{"compound": "europium-doped tetragonal Hf₀.₅Zr₀.₅O₂ (space group P42/nmc) with Eu on 18.8% of its cation sites and compensating vacancies on 4.69% of its O sites", "system": "fully relaxed, single Hf₁₃Zr₁₃Eu₆O₆₁ SQS", "method": "r²SCAN+rVV10", "remark": "not checked against measurements; the tetragonal cell is distorted, and is tetragonal only on average; nearer to cubic than to tetragonal", "shortest pseudocubic lattice parameter [Å]": 5.148, "intermediate-length cell edge in the pseudocubic setting [Å]": 5.157, "largest pseudocubic lattice parameter [Å]": 5.159}
{"compound": "Ce-substituted ZrO₂ (monoclinic, P21/c) with a Ce cation fraction of 3.12%", "system": "fully relaxed, single Zr₃₁CeO₆₄ SQS", "method": "DFT-HSE06", "remark": "not checked against measurements", "shortest pseudocubic lattice parameter [Å]": 5.164, "intermediate-length cell edge in the pseudocubic setting [Å]": 5.204, "largest pseudocubic lattice parameter [Å]": 5.338}
{"compound": "antipolar orthorhombic (Pbca) ZrO2 with Y on 12.5% of the cation sites and Ta on 12.5% of the cation sites", "system": "stress-free, one quasi-random Zr24Y4Ta4O64 cell", "method": "DFT (LDA)", "remark": "not checked against measurements", "shortest pseudocubic lattice parameter [Å]": 4.999, "intermediate-length cell edge in the pseudocubic setting [Å]": 5.046, "largest pseudocubic lattice parameter [Å]": 5.213}
{"compound": "monoclinic (P21/c) Hf0.5Zr0.5O2 with Y on 6.25% of the cation sites, Ti on 3.12% of the cation sites and compensating vacancies on 1.56% of the O sites", "system": "stress-free, one quasi-random Zr15Hf14Y2TiO63 cell", "method": "DFT (LDA)", "remark": "not checked against measurements", "shortest pseudocubic lattice parameter [Å]": 5.094, "intermediate-length cell edge in the pseudocubic setting [Å]": 5.163, "largest pseudocubic lattice parameter [Å]": 5.233}
{"compound": "6.25 cat.% La + 6.25 cat.% Ga co-doped tetragonal Hf₀.₅Zr₀.₅O₂ (P42/nmc) with compensating O vacancies on 3.12% of O sites", "system": "fully relaxed, single Hf₁₄Zr₁₄La₂Ga₂O₆₂ SQS", "method": "DFT-PBEsol", "remark": "not checked against measurements", "shortest pseudocubic lattice parameter [Å]": 5.087, "intermediate-length cell edge in the pseudocubic setting [Å]": 5.124, "largest pseudocubic lattice parameter [Å]": 5.150}
{"compound": "antipolar orthorhombic (Pbca) Hf0.5Zr0.5O2 with Mn on 3.12% of the cation sites and compensating vacancies on 1.56% of the O sites", "system": "stress-free, one quasi-random Zr16Hf15MnO63 cell", "method": "DFT-r2SCAN", "remark": "not checked against measurements", "shortest pseudocubic lattice parameter [Å]": 5.025, "intermediate-length cell edge in the pseudocubic setting [Å]": 5.094, "largest pseudocubic lattice parameter [Å]": 5.247}
{"compound": "monoclinic ZrO₂ (P21/c) missing 1.56% of its O atoms, with the resulting vacancies uncompensated", "system": "fully relaxed Zr₃₂O₆₃ supercell", "method": "DFT (LDA)", "remark": "not checked against measurements", "shortest pseudocubic lattice parameter [Å]": 5.082, "intermediate-length cell edge in the pseudocubic setting [Å]": 5.187, "largest pseudocubic lattice parameter [Å]": 5.226}
{"compound": "monoclinic HfO₂, space group P21/c, doped with europium (12.5% of cation sites) and containing 3.12% compensating oxygen vacancies", "system": "fully relaxed, single Hf₂₈Eu₄O₆₂ SQS", "method": "DFT-r2SCAN", "remark": "not checked against measurements", "shortest pseudocubic lattice parameter [Å]": 5.171, "intermediate-length cell edge in the pseudocubic setting [Å]": 5.219, "largest pseudocubic lattice parameter [Å]": 5.332}
{"compound": "monoclinic ZrO₂, space group P21/c, doped with manganese (6.25% of cation sites) and containing 3.12% compensating oxygen vacancies", "system": "fully relaxed, single Zr₃₀Mn₂O₆₂ SQS", "method": "DFT (LDA)", "remark": "not checked against measurements", "shortest pseudocubic lattice parameter [Å]": 5.096, "intermediate-length cell edge in the pseudocubic setting [Å]": 5.164, "largest pseudocubic lattice parameter [Å]": 5.248}
{"compound": "vanadium- and nitrogen-doped tetragonal ZrO₂ (space group P42/nmc) with V on 12.5% of the cation sites and N on 6.25% of the anion sites", "system": "fully relaxed, single Zr₂₈V₄O₆₀N₄ SQS", "method": "DFT-HSE06", "remark": "not checked against measurements; the tetragonal cell is distorted, and is tetragonal only on average", "shortest pseudocubic lattice parameter [Å]": 5.051, "intermediate-length cell edge in the pseudocubic setting [Å]": 5.056, "largest pseudocubic lattice parameter [Å]": 5.276}
{"compound": "indium-doped tetragonal ZrO₂ (space group P42/nmc) with In on 12.5% of its cation sites and compensating vacancies on 3.12% of its O sites", "system": "fully relaxed, single Zr₂₈In₄O₆₂ SQS", "method": "r²SCAN+rVV10", "remark": "not checked against measurements", "shortest pseudocubic lattice parameter [Å]": 5.089, "intermediate-length cell edge in the pseudocubic setting [Å]": 5.098, "largest pseudocubic lattice parameter [Å]": 5.180}
{"compound": "Si-doped t-ZrO₂ (P42/nmc, 6.25% Si on cation sites)", "system": "coherent with the (111) plane of the polar phase at +2% biaxial strain, in its own most stable orientation, one SQS supercell (Zr₃₀Si₂O₆₄)", "method": "DFT (LDA)", "remark": "not checked against measurements; the tetragonal cell is distorted, and is tetragonal only on average", "shortest pseudocubic lattice parameter [Å]": 5.031, "intermediate-length cell edge in the pseudocubic setting [Å]": 5.095, "largest pseudocubic lattice parameter [Å]": 5.160}
{"compound": "monoclinic (P21/c) ZrO2 with Y on 6.25% of the cation sites and F on 3.12% of the anion sites", "system": "stress-free, one quasi-random Zr30Y2O62F2 cell", "method": "DFT-HSE06", "remark": "not checked against measurements", "shortest pseudocubic lattice parameter [Å]": 5.175, "intermediate-length cell edge in the pseudocubic setting [Å]": 5.205, "largest pseudocubic lattice parameter [Å]": 5.346}
{"compound": "tetragonal (P42/nmc) HfO2 with Mo on 12.5% of the cation sites and compensating vacancies on 6.25% of the cation sites", "system": "stress-free, one quasi-random Hf26Mo4O64 cell", "method": "r²SCAN+rVV10", "remark": "not checked against measurements; the tetragonal cell is distorted, and is tetragonal only on average", "shortest pseudocubic lattice parameter [Å]": 5.035, "intermediate-length cell edge in the pseudocubic setting [Å]": 5.053, "largest pseudocubic lattice parameter [Å]": 5.221}
{"compound": "monoclinic (P21/c) ZrO2 with Zn on 3.12% of the cation sites and compensating vacancies on 1.56% of the O sites", "system": "stress-free, one quasi-random Zr31ZnO63 cell", "method": "DFT-PBEsol", "remark": "not checked against measurements", "shortest pseudocubic lattice parameter [Å]": 5.133, "intermediate-length cell edge in the pseudocubic setting [Å]": 5.200, "largest pseudocubic lattice parameter [Å]": 5.299}
{"compound": "barium and tantalum co-doped Hf₀.₅Zr₀.₅O₂, monoclinic P21/c polymorph, 6.25% and 12.5% of cation sites respectively", "system": "fully relaxed, single Hf₁₃Zr₁₃Ta₄Ba₂O₆₄ SQS", "method": "DFT-PBEsol", "remark": "not checked against measurements", "shortest pseudocubic lattice parameter [Å]": 5.165, "intermediate-length cell edge in the pseudocubic setting [Å]": 5.205, "largest pseudocubic lattice parameter [Å]": 5.314}